First-principles data

Ir(111) with 3.9 Br/nm² on the terrace, etch step *IrBr2 + *Br → IrBr3(g) (the Ir is an adatom, and takes Br from the terrace), 1.02 nm² cell; r2SCAN+rVV10 (remark: not checked against measurements; a higher saddle may lie on the way; the open-shell product is less sure; the saddle may be that of another motion); overall activation energy with desorption included, taken as the largest climb from any state to a later one: 4.97 eV
amorphous InGaZnO4 (cooled at 3 K/ps), O atom (bonded to 3 Ga; 2.68 Å from the defect) at an O vacancy holding one H (charge +1; as H on metal; the missing O was bonded to 3 Ga; nearest metals Ga at 1.6 Å, Ga at 2.1 Å, Ga at 2.7 Å, Ga at 2.8 Å and In at 3.3 Å); r2SCAN (remark: such values missed their lab check; a learned potential made the glass; includes a lasting rearrangement of the glass); C_Q(¹⁷O): 4.94 MHz; asymmetry parameter η of the electric field gradient tensor: 0.68
4H-SiC (P63mc) with Sb on 1.56% of the C sites (7.6×10²⁰ cm⁻³), periodic array of neutral dopants, site beside 4 Si (hexagonal), at the undoped r2SCAN lattice, site symmetry 3m, no spin-orbit coupling; HSE06 on r2SCAN geometries (remark: not checked against measurements; another form is close in energy, and other methods may prefer it); shift of the conduction band minimum on doping, referenced to the host atomic cores: -0.109 eV; spectral weight retained by the conduction band edge: 89 %; Sb-projected weight of the conduction-band edge: 2.8 %
clean (-111)-oriented slab of monoclinic HfO2, ligand transfer O* + MoF6 → O-MoF5* + F*, which hands F to a top Hf atom (originally bonded to 6 O), 1.31 nm² cell; r2SCAN+rVV10 (remark: not checked against measurements); initial-state adsorption energy E_ads (negative values indicate binding): -2.83 eV; ΔE_rxn (separated reactants → product): -3.05 eV; energy change of reaction from isolated reactants to product, best site found: -3.80 eV
amorphous In-Ga-Zn-O (In:Ga:Zn = 1:3:2), In atom (with a share of the trapped electrons; neighbours O at 2.10, 2.10, 2.16, 2.43 and 2.59 Å; nearest metal Ga at 2.60 Å; 2.71 Å from the defect) at interstitial H (charge -1; as a hydroxyl; nearest metals Zn at 2.4 Å, In at 2.7 Å, Ga at 2.7 Å, Zn at 2.7 Å and In at 2.8 Å); r2SCAN (remark: not checked against measurements; a learned potential made the glass; metals trap two of the electrons, and in HSE06 such forms are almost never as stable as charge +1; includes a lasting rearrangement of the glass; without the cell's charged background, about 0.2 eV higher per unit of positive charge; with the core hole its sign may differ); initial-state contribution to the In 1s binding energy shift from the average over In atoms in the defect-free film: -0.37 eV; initial-state In 1s core-level binding energy shift relative to the same atom in the defect-free structure: -0.77 eV
Sc-O bond breaking by HF(aq) plus H3O⁺(aq) in Sc2O3 modeled as a Sc(OH)2(H2O)-OSc(OH)2(H2O) cluster, 3 further explicit waters, etchant at 1 mol/L, its parts already together, a path on which the metal first binds the new group; ωB97M-V/SMD//B3LYP-D4 (remark: this method missed its lab check; includes the metal's uptake of water; the metal may hold too few waters; forms with a further bridge, which can be much lower, were left out); E_el(reactant complex) − E_el(separated reactants): -255.0 kJ mol⁻¹; ΔE‡_el (separated reactants → TS1, Sc-F bond formation): -214.4 kJ mol⁻¹; INT electronic energy vs. separated reactants (non-water ligand added to metal, target bond unbroken): -286.1 kJ mol⁻¹; electronic energy of TS2 (Sc-O bond cleavage) relative to the separated reactants: -231.7 kJ mol⁻¹; electronic energy of the exit-channel complex relative to the separated-reactant asymptote: -241.6 kJ mol⁻¹
wurtzite-structure AlN containing 8.33 at.% magnesium and 8.33 at.% titanium relative to total cations, (0001) film at +2% biaxial strain, one quasi-random Al40Mg4Ti4N48 cell; r2SCAN+rVV10 (remark: this method missed its lab check); optical dielectric constant normal to the c-axis: 4.64; high-frequency dielectric constant parallel to the c axis: 4.95
free-standing (101) slab of tetragonal (P42/nmc) ZrO2 with 6 cation layers, indexed on a 3.6 × 3.6 × 5.2 Å cell, bare, doped with 2 Al for Zr and 1 O vacancy per 45 Å² cell, dopants in the middle layers; r2SCAN+rVV10 (remark: not checked against measurements; the doped film is only metastable; the k-mesh can miss a band edge); higher of the two faces' vacuum levels minus the valence band edge energy: 7.16 eV; ionization energy of the surface with the lower vacuum level: 7.08 eV; EA (higher-vacuum-level surface): 3.13 eV; electron affinity (EA) on the lower-vacuum-level side: 3.05 eV; calculated energy gap (counting any surface states): 4.0 eV
amorphous In-Ga-Zn oxide (In:Ga:Zn = 3:1:1), In atom (bonded to 5 O; 3.55 Å from the defect) at an O vacancy holding one H (charge +1; as H on metal; the missing O was bonded to 2 In, 1 Ga and 1 Zn; nearest metals Ga at 1.9 Å, In at 2.4 Å, In at 2.5 Å, Zn at 2.6 Å and In at 3.4 Å); LAK on r2SCAN geometries (remark: such values missed their lab check, which had only other elements; a learned potential made the glass); C_Q(¹¹⁵In): 187 MHz
(101) twin in C54-TiSi2, with a the shortest axis and c the longest; LAK + Landauer transport (remark: the same calculation in r2SCAN missed its lab check on pure metals' clean boundaries); specific resistance: 0.935 fΩ m²; average electron reflection coefficient: 37.7 %; Landauer conductance divided by cross-sectional area: 0.4032 ×10¹⁵ S/m²
K adatom on suspended single-layer 1H-MoS2 with a single Re_Mo substitution, where it lands; r2SCAN+rVV10; Bader charge on the K atom: 0.91 e; Hirshfeld spin moment of K: 0.00 Bohr magnetons; total magnetic moment: 0 Bohr magnetons; shortest K–S distance d_min: 3.10 Å
F adatom on a freestanding GaSe monolayer; r2SCAN+rVV10 + SOC (remark: the same atoms are lower as another defect; such values missed their lab check); (0/+) defect level above the top of the valence band: 0.51 eV; (0/+) defect level below the bottom of the conduction band: 2.06 eV; charge-state transition energy E(+1/0) on the absolute vacuum scale: -5.55 eV; (-/0) defect level above the top of the valence band: 1.30 eV; (-/0) defect level below the bottom of the conduction band: 1.27 eV; charge-state transition energy E(0/-1) on the absolute vacuum scale: -4.76 eV